First-principles data

formula	space group	case	theory	computed band gap [eV]
hafnium zirconium sulfide (Hf$_2$ZrS$_6$)	-	two-dimensional (2D) nanosheet, isotropic in-plane strain of +2%	HSE06@PBE	2.36
ordered Hf$_{0.8}$Zr$_{0.2}$S$_{0.4}$Se$_{1.6}$	#156	-	vdW-DF2	0.44